Simulation summary

## diffusion of carbon along the Σ5 (210)[001] symmetrical tilt grain boundary in body-centered cubic niobium
PBEsol results
remark: the same calculation in r2SCAN missed its lab check
energy change on segregation from the lowest-energy site in bulk Nb (negative if energetically favourable): -0.93 eV